Crystal & Space group & Case & Functional & Remark & Result & lab value \\
\hline
rock-salt ScN & Fm-3m & +0.75% biaxial strain in the (001) plane & PBEsol & - & mass per unit volume 4.347 g cm⁻³; average nearest-neighbour interatomic distance 2.225 Å; smallest first-neighbour distance of nitrogen 2.225 Å; longest N–X distance (X = first-shell neighbor) 2.250 Å; out-of-plane strain ε_⊥ for the (001) orientation -0.369 % & unstrained ScN (cubic, Fm-3m): density = 4.21 g/cm³ (theoretical (fully dense) density) \\
ordered RbI₀.₂₅Br₀.₇₅ & #221 & - & PBEsol & - & E_f -1.80 eV per atom & - \\
AlIn₂N₃ & #119 & - & PBEsol & without LO-TO splitting & highest phonon wavenumber at q = 0 (without LO–TO splitting) 647 cm-1 & - \\
AlCoRhNb & #99 & - & MACE-MPA-0 (machine-learned potential) & - & softest optical mode frequency at q = 0 (negative if unstable) 113.7 cm-1 & - \\